DFT results

Ag1 Cu4 Ni3 (space group Pmm2)
functional: LDA
density of states N(E) averaged over approximately E_F ± 0.4 eV: 1.007 states/eV per atom
max. atomic spin moment m_s: 0.000 μ_B
spin polarisation of the electronic states near the Fermi level: -11.78 %

RaPo3 (space group P4/mbm), (100) surface, 12.3 Å film
functional: HSE06
E_surf: 0.22 J m-2

Ga4SnSb2Te (space group I-42m), P substituting for Te, 1 in 4
functional: LDA
remark: doubtful: it includes the strain energy of another functional's geometry
substitution energy: 0.27 eV

Ca2 Sn1 Te3 (11-20) (space group P-3m1), 6.7 Å slab
functional: HISS
calculated minimum vertical band gap: 0.650 eV

Al2 In2 N1 P3 (space group Pmm2), V_Al^0 defect, pure-element reservoirs, 32-atom supercell
functional: HSE06
remark: doubtful: it includes the strain energy of another functional's geometry
E_form: 6.19 eV

Pd3 Se1 (100) (space group Cmcm), 3.8 Å slab
functional: HSE06
density of states N(E) averaged over approximately E_F ± 0.2 eV: 0.369 states/eV per atom

Ti2WCu (space group P4/mmm)
functional: r2SCAN+SOC
density of states N(E) averaged over approximately E_F ± 0.2 eV: 0.941 states/eV per atom
mean magnitude of the group velocity on the Fermi surface: 3.221 10⁵ m/s

YbAl2Si2 (space group P-3m1), (11-20) surface, 4.1 Å film
functional: HISS+SOC
remark: doubtful: this k-mesh is coarse for a metal
valence band maximum below the vacuum level: 4.70 eV

Ge2 Ni2 Sc1 (100) (space group I4/mmm), 3.9 Å slab
functional: HSE06
density of states N(E) averaged over approximately E_F ± 0.2 eV: 0.366 states/eV per atom

Heusler MnCo2Sn, Ga_Co defect, 6.25% Ga doping
functional: PBEsol
density of states N(E) averaged over approximately E_F ± 0.4 eV: 0.442 states/eV per atom
spin polarisation of the electronic states near the Fermi level: 35.00 %
total magnetization of the cell: 40.01 μ_B
max. atomic spin moment m_s: 3.204 μ_B

Ag1 Cu1 (101) (space group P4/nmm), 8.3 Å slab
functional: r²SCAN
density of states N(E) averaged over approximately E_F ± 0.2 eV: 0.302 states/eV per atom

Ge1 Nb2 Sb2 Si1 (space group P-4m2)
functional: TM
density of states N(E) averaged over approximately E_F ± 0.4 eV: 0.239 states/eV per atom

Hf2 O8 Ti1 Zr1 (space group Pm)
functional: vdW-DF2
calculated max. energy gap near E_F: 2.293 eV
calculated HOMO-LUMO energy gap ΔE_HL: 2.293 eV

Ni2B (space group I4/mcm), In substituting for B, 1 in 8
functional: HSEsol
density of states N(E) averaged over approximately E_F ± 0.4 eV: 0.378 states/eV per atom

CmCl3 (0001) (space group P6_3/m), 4.1 Å slab
functional: optPBE-vdW
CBM depth below vacuum: 4.72 eV

BaAgAlH6 (space group F-43m), (110) surface, 10.8 Å film
functional: r²SCAN
valence band maximum below the vacuum level: 4.63 eV

Ba3Se2Po (space group P-3m1), (10-10) surface, 12.3 Å film
functional: HSE06
CBM depth below vacuum: 2.48 eV

Ag3 Cu2 In1 Sn2 (space group Pm), Au_Ag defect (next to 2 Ag, 4 Cu, 2 In and 3 Sn), 1 out of 12
functional: HSE06
density of states N(E) averaged over approximately E_F ± 0.4 eV: 0.266 states/eV per atom

Pt2 Rb1 S1 Se2 (space group C2/m)
functional: HSE06
formation enthalpy: -0.83 eV per atom

Mo1 Ru1 V1 W1 (space group F-43m), Cr_V defect, 1 out of 8
functional: r²SCAN
remark: doubtful: the cells may be in different spin or electronic states, so their differences needn't come from the stated change
density of states N(E) averaged over approximately E_F ± 0.4 eV: 0.845 states/eV per atom
total magnetization of the cell: 5.654 μ_B

In4Ga3PAs6 (space group P1), neutral As-on-Ga antisite (site 3 of 3), 28-atom cell, from the pure elements
functional: r²SCAN
E_form: 2.21 eV

Al4 Nb2 Ni3 Ru3 (space group P1), Ru_Ni^0 defect (site 2 of 3), pure-element reservoirs, 36-atom supercell
functional: WC
remark: doubtful: it includes the strain energy of another functional's geometry
E_form: -0.31 eV

Cl6 K3 Ti1 (space group R-3)
functional: HSE06
calculated E_g: 2.81 eV

Ru1 V1, (110) surface slab, roughly 8 Å in thickness, outermost Ru sites occupied by Cu
functional: PBEsol
density of states N(E) averaged over approximately E_F ± 0.2 eV: 1.128 states/eV per atom
spin polarisation of the electronic states near the Fermi level: 31.27 %
max. atomic spin moment m_s: 1.711 μ_B

calcium ruthenium trioxide (CaRuO3) (space group R-3c)
functional: SevenNet-l3i5 (machine-learned potential)
remark: without LO-TO splitting
highest phonon wavenumber at q = 0 (without LO–TO splitting): 566 cm^-1

Al1 As1 Ca1 O1 (11-20) (space group P6_3mc), 7.8 Å slab
functional: r2SCAN+D3(BJ)
valence band maximum below the vacuum level: 4.93 eV

Au3 Cu1 Pd1 (space group Cm)
functional: EAM (force field)
volume per atom: 15.5 Å^3/atom

Al3 Pt1 Y4 (space group Pmm2), V_Al^0 defect (site 1 of 3), calculated in a cell of 32 atoms
functional: HSE06
density of states N(E) averaged over approximately E_F ± 0.4 eV: 0.608 states/eV per atom

Au3Ag7 (space group P-1)
functional: HSE06
density of states N(E) averaged over approximately E_F ± 0.4 eV: 0.209 states/eV per atom

Sb3 Se1 Zr5 (space group P6_3/mcm), Se_i^0 defect, pure-element reservoirs, 36-atom supercell
functional: PET-OMAD-S (machine-learned potential)
E_form: 3.31 eV

As2 O1 S1 Se1 (space group C2/m)
functional: rev-vdW-DF2
volume per atom: 19.9 Å^3/atom

C2 Ta1 Ti3 (space group P6_3/mmc), F_C defect, 1 out of 16
functional: SevenNet-0 (machine-learned potential)
substitution energy: -2.51 eV